Simulation summary

## Mo3Cr5 (P4/mmm)
LDA results
calculated band gap: 0.00 eV